Simulation summary

AuSbAs (space group P213); DFT-r2SCAN; ν_VRH: 0.346; longitudinal acoustic velocity (polycrystalline average): 3.709 km s⁻¹; shear sound speed (polycrystalline): 1.797 km s⁻¹; Debye characteristic temperature from elastic data: 212.0 K
Ba2TiMoO6 (space group Fm-3m, cubic); DFT-r2SCAN; ν_VRH: 0.255; longitudinal acoustic velocity (polycrystalline average): 7.068 km s⁻¹; shear sound speed (polycrystalline): 4.052 km s⁻¹; Debye characteristic temperature from elastic data: 570.0 K
Pb2Ta2O7 (space group Fd-3m, cubic), fixed Ca2Ta2O7 cell; DFT-PBEsol; ν_VRH: 0.315; longitudinal acoustic velocity (polycrystalline average): 5.777 km s⁻¹; shear sound speed (polycrystalline): 3.000 km s⁻¹; Debye characteristic temperature from elastic data: 426.6 K
C15 CaNi2 (space group Fd-3m); optPBE-vdW; ν_VRH: 0.303; longitudinal acoustic velocity (polycrystalline average): 5.115 km s⁻¹; shear sound speed (polycrystalline): 2.720 km s⁻¹; Debye characteristic temperature from elastic data: 362.0 K
Y3GaO (space group Pm-3m, cubic); DFT (LDA); ν_VRH: 0.259; longitudinal acoustic velocity (polycrystalline average): 5.414 km s⁻¹; shear sound speed (polycrystalline): 3.087 km s⁻¹; Debye characteristic temperature from elastic data: 379.4 K
ZrRu7 (space group Fm-3m, cubic); DFT-r2SCAN; ν_VRH: 0.287; longitudinal acoustic velocity (polycrystalline average): 6.416 km s⁻¹; shear sound speed (polycrystalline): 3.508 km s⁻¹; Debye characteristic temperature from elastic data: 479.0 K
CrHf2Pd (space group Fm-3m); DFT-r2SCAN; ν_VRH: 0.333; longitudinal acoustic velocity (polycrystalline average): 4.427 km s⁻¹; shear sound speed (polycrystalline): 2.216 km s⁻¹; Debye characteristic temperature from elastic data: 288.1 K
BeCu3S4 (space group P-43m); N12; ν_VRH: 0.343; longitudinal acoustic velocity (polycrystalline average): 5.769 km s⁻¹; shear sound speed (polycrystalline): 2.819 km s⁻¹; Debye characteristic temperature from elastic data: 373.1 K